Computed values

Calculations on Ga2CuAsTe2 [Cc, #9] with HSE06 yield a volume of 26 Å³ per atom.
Calculations on Sc4NiCd3 [P4/mmm] with r²SCAN yield an energy of formation of -0.3 eV per atom.